{"compound": "Bi2Ni2ZrMg", "space_group": "No. 122", "system": "temperature: 300, doping: 20", "method": "scattering in proportion to the density of states in r2SCAN with spin-orbit coupling", "Seebeck coefficient α with DOS-proportional scattering at an n-type carrier density of 10²⁰ cm⁻³ and 300 K [μV K⁻¹]": -161, "thermoelectric power for 10²⁰ holes/cm³ at 300 K in the DOS scattering model [μV K⁻¹]": 26}
{"compound": "K3BP2", "space_group": "No. 14", "method": "r2SCAN+rVV10", "ΔE_f [eV atom⁻¹]": -0.5}